At the r²SCAN+rVV10 level, the Ruddlesden-Popper phase Ca4Zr3O10 ((001) film at +2% biaxial strain, space group Pc) (remark: not checked against measurements; the Ruddlesden-Popper cell can't hold tilts that may lower it) shows an O contribution to the valence band maximum of 0.94, a Zr weight at the conduction band minimum (CBM) of 0.86, a Ca weight at the conduction band minimum (CBM) of 0.08 and an O weight at the conduction band minimum (CBM) of 0.06.
At the r²SCAN+rVV10 level, perovskite CaTiO3 with K substituting for 2 Ca and 1 missing O per 8 formula units (cell relaxed to zero stress, most favorable configuration found, in space group Pm) (remark: not checked against measurements) shows an O contribution to the valence band maximum of 0.98, a Ti weight at the conduction band minimum (CBM) of 0.94 and an O weight at the conduction band minimum (CBM) of 0.05.
At the r²SCAN+rVV10 level, perovskite BaTiO3 with 2 substitutional Er_Ti and 1 V_O in 8 formula units (lowest in energy of the arrangements tried, cell shape and volume relaxed, space group P1) (remark: not checked against measurements; 4f levels left out) shows an O contribution to the valence band maximum of 0.99, a Ti weight at the conduction band minimum (CBM) of 0.73, an O weight at the conduction band minimum (CBM) of 0.20 and a Ba weight at the conduction band minimum (CBM) of 0.05.
According to r²SCAN+rVV10, anatase TiO2 with 2 Y for Ti and 1 O vacancy in 24 formula units (lowest arrangement found, stress-free, space group Pm) (remark: not checked against measurements) has an O contribution to the valence band maximum of 0.95 and a Ti weight at the conduction band minimum (CBM) of 0.97.
At the r²SCAN+rVV10 level, a rocksalt-structured MgO/CaO superlattice with (111) interfaces (sublayers of 3 and 1 cation planes, respectively, stress-free R-3m structure) (remark: not checked against measurements) shows an O contribution to the valence band maximum of 0.98, a Ca weight at the conduction band minimum (CBM) of 0.87 and an O weight at the conduction band minimum (CBM) of 0.12.
At the r²SCAN+rVV10 level, a periodic anatase TiO2/SiO2 (100) heterostructure (sublayers of 2 and 2 cation planes, respectively, stress-free P2/m structure) (remark: not checked against measurements) shows an O contribution to the valence band maximum of 0.98, a Ti weight at the conduction band minimum (CBM) of 0.91 and an O weight at the conduction band minimum (CBM) of 0.08.
According to r²SCAN+rVV10, the Ruddlesden-Popper phase Sr5Zr4O13 (stress-free, space group Cmc21) (remark: not checked against measurements) has an O contribution to the valence band maximum of 0.95, a Zr weight at the conduction band minimum (CBM) of 0.84, a Sr weight at the conduction band minimum (CBM) of 0.11 and an O weight at the conduction band minimum (CBM) of 0.06.
At the r²SCAN+rVV10 level, perovskite BaZrO3 with 2 Bi for Ba and 1 Ba vacancy in 8 formula units (lowest arrangement found, stress-free, space group P4mm) (remark: not checked against measurements) shows an O contribution to the valence band maximum of 0.98, a Bi weight at the conduction band minimum (CBM) of 0.41, a Zr weight at the conduction band minimum (CBM) of 0.39 and an O weight at the conduction band minimum (CBM) of 0.16.
At the r²SCAN+rVV10 level, perovskite SrZrO3 with 2 substitutional Gd_Sr and 1 V_Sr in 8 formula units (cell relaxed to zero stress, most favorable configuration found, in space group Pm) (remark: not checked against measurements; 4f levels left out) shows an O contribution to the valence band maximum of 0.95, a Zr weight at the conduction band minimum (CBM) of 0.81, an O weight at the conduction band minimum (CBM) of 0.09 and a Sr weight at the conduction band minimum (CBM) of 0.08.